DFT results

intermetallic Pt4NiHg (P4/mmm) by HSE06 → computed band gap 0.0 eV
ordered Ge0.5Sn0.5O2 (Cc) by PBEsol → computed band gap 2.6 eV
intermetallic CaLaAuCu (P3m1), lattice fixed to that of CaLaIrCu by HSE03+SOC → computed band gap 0.0 eV
beta-SrGeP2O8 by HSE06 → computed band gap 6.5 eV
Pt2Ni2CuRu3 (Fmmm), +2% biaxial strain in the (001) plane by MS-B86bl → computed band gap 0.0 eV
RbBiSTe (R3m) by evGW@r2SCAN → computed band gap 2.3 eV
hafnium zirconium tin oxide (HfZrSn2O8) (Immm) by evGW0@r2SCAN → computed band gap 4.3 eV
ordered MoS1.25Se0.75 (Pm) by optB88-vdW → computed band gap 0.0 eV
hafnium tin selenide (HfSn2Se6) (P-3m1) by LDA → computed band gap 0.3 eV
Au2Al2S3Se (C2), on the lattice of Ag2Al2S3Se by M06-SX → computed band gap 2.9 eV
SbRh3 (Pm-3m), (001) biaxial strain, ε = -1.2% by HSE06 → computed band gap 0.0 eV
InBi (P4/nmm), +0.75% shear strain between [100] and [001] by HSE06 → computed band gap 0.0 eV